Calculated properties

Within DFT-PBE, the (110) surface of inverse Heusler Fe₂NiSi (film thickness 5.9 Å) is found to have a net moment of 1.2 μB per atom. Within DFT-PBE, the (001) surface of MoFe₂B₄ [Immm] (film thickness 6.3 Å) is found to have a net moment of 0.5 μB per atom. PtNi₆ [C2/m] was studied in DFT-PBE, where its net moment equals 0.6 μB per atom. The (110) surface of fct FePt (film thickness 5.7 Å) was studied in WC, where its net moment equals 1.7 μB per atom. Within WC, the (001) surface of CoCu [P2/m] (film thickness 18.2 Å) is found to have a net moment of 0.8 μB per atom. Within DFT-PBE, the (110) surface of Fe₂CoNi [Pmmm] (film thickness 4.1 Å) is found to have a net moment of 2.1 μB per atom. The (11-20) surface of Cd2Mn3Te5 [R3m] (6.8 Å film) was studied in DFT-PBE (remark: not the ground state), where its net moment equals 1.5 μB per atom. Within DFT (LDA), the (110) surface of L21 MnNi₂Sb (film thickness 8.3 Å) is found to have a net moment of 1.0 μB per atom.